DFT results

## skutterudite IrP<sub>3</sub>
rev-vdW-DF2 results
d<sub>min</sub>(Ir-P): 2.360 Å
nearest-neighbor P-P distance: 2.255 Å